PBEsol run on MgGa3 (space group I4/mmm, no. 139), point defect V_Ga^{0} (site 1 of 2), Mg-rich case, periodic cell with 36 atoms finished: defect formation energy = 0.32 eV
PET-MAD-S 1.6 (machine-learned potential) run on Au4GeSb3 (space group Pm-3m, no. 221), point defect Ge_Au^{0} (next to 6 Sb), 32-atom simulation cell, with respect to the elemental phases finished: defect formation energy = 0.35 eV
r²SCAN run on Mg2InVO6 (space group R3, no. 146), point defect v_In^{0}, 40-atom simulation cell, with respect to the elemental phases finished: defect formation energy = 7.26 eV
r²SCAN+D3(BJ) run on ordered Sc0.4Ga0.2Al0.4N (space group Imm2, no. 44), point defect Ga_i^{0}, 50-atom simulation cell, with respect to the elemental phases finished: defect formation energy = 6.61 eV
r²SCAN run on Mg7ZnO8 (space group P4/mmm), neutral O vacancy (site 1 of 4), 32-atom cell, from the pure elements finished: defect formation energy = 6.59 eV
r²SCAN+D3(BJ)-ATM+SOC run on La2Pd3AuAs4 (space group P-4m2), neutral Pd vacancy (5-fold site), 30-atom cell, from the pure elements (remark: doubtful: it includes the strain energy of another functional's geometry) finished: defect formation energy = 1.39 eV
r²SCAN+D3(BJ) run on ScTiP (space group P4/nmm, no. 129), point defect N_i^{0}, 48-atom simulation cell, with respect to the elemental phases finished: defect formation energy = -1.94 eV
HSE06 run on Cs2H2SSe (space group P1, no. 1), point defect V_H^{0} (next to 1 S), 36-atom simulation cell, with respect to the elemental phases finished: defect formation energy = 1.24 eV
PBEsol run on CuTe2Se2 (space group P-1, no. 2), point defect H_i^{0}, 30-atom simulation cell, with respect to the elemental phases finished: defect formation energy = 0.27 eV
r²SCAN+SOC run on SrCa2Zn2Si2 (space group R-3m, no. 166), point defect Sr_Ca^{0}, 28-atom simulation cell, with respect to the elemental phases (remark: doubtful: it includes the strain energy of another functional's geometry) finished: defect formation energy = 0.01 eV
HSE06 run on HfTi4C2N3 (space group R3m), neutral Ti vacancy (site 4 of 4), 40-atom cell, from the pure elements (remark: doubtful: it includes the strain energy of another functional's geometry) finished: defect formation energy = 6.40 eV
PET-MAD-S 1.6 (machine-learned potential) run on Hg2SiS4 (space group I-4, no. 82), point defect S_Hg^{0} (site 2 of 2), 35-atom simulation cell, with respect to the elemental phases (remark: doubtful) finished: defect formation energy = 1.84 eV
r²SCAN+D4 run on HCuOF (space group P2_1/c, no. 14), point defect V_O^{0}, 32-atom simulation cell, with respect to the elemental phases finished: defect formation energy = 3.77 eV
r²SCAN+SOC run on YRh2Bi2 (space group Pmmn, no. 59), point defect V_Bi^{0} (10-fold site), 30-atom simulation cell, with respect to the elemental phases (remark: doubtful: it includes the strain energy of another functional's geometry) finished: defect formation energy = 0.93 eV
HSE06 run on ZrTaSi (space group P4/nmm, no. 129), point defect B_i^{0}, 24-atom simulation cell, with respect to the elemental phases (remark: doubtful: it includes the strain energy of another functional's geometry) finished: defect formation energy = 1.06 eV
PBEsol run on SrMgAl3 (space group I-4m2, no. 119), point defect V_Al^{0} (4-fold site), 45-atom simulation cell, with respect to the elemental phases finished: defect formation energy = 2.04 eV
PBEsol run on CrOF3 (space group P41), neutral O vacancy, 40-atom cell, from the pure elements finished: defect formation energy = 1.79 eV
HSE06 run on Ca2RhPdN (space group P4/mmm), neutral Pd-on-Ca antisite, 40-atom cell, from the pure elements (remark: doubtful: it includes the strain energy of another functional's geometry) finished: defect formation energy = 1.95 eV
r²SCAN+SOC run on ordered W0.5Mo0.5Si0.5Ge1.5 (space group Cm, no. 8), point defect V_Ge^{0} (next to 3 Ge, 3 Mo, 2 Si and 2 W), 36-atom simulation cell, with respect to the elemental phases (remark: doubtful: it includes the strain energy of another functional's geometry) finished: defect formation energy = 1.52 eV
SOGGA run on BaPdTe (space group P6_3/mmc, no. 194), point defect V_Te^{0}, 24-atom simulation cell, with respect to the elemental phases finished: defect formation energy = 4.14 eV
PET-OMat-S (machine-learned potential) run on Zr2Ir3In2 (space group R-3m, no. 166), point defect V_Zr^{0}, 28-atom simulation cell, with respect to the elemental phases finished: defect formation energy = 3.72 eV
r²SCAN run on PtPdNi3 (space group C2/m, no. 12), point defect Pt_Ni^{0} (next to 5 Ni, 5 Pd and 1 Pt), 30-atom simulation cell, with respect to the elemental phases finished: defect formation energy = -0.22 eV
MACE-MPA-0 (machine-learned potential) run on Pt5Cu (space group Cmmm), neutral Pt vacancy (site 1 of 3), 36-atom cell, Pt-rich finished: defect formation energy = 1.26 eV
r²SCAN run on LaRu2In2B (space group P4/mmm, no. 123), point defect V_Ru^{0}, 24-atom simulation cell, with respect to the elemental phases finished: defect formation energy = 1.82 eV